Simulation summary

When CsGeI2Cl (Cm) is calculated with HSEsol, the formation energy is -1.1 eV per atom.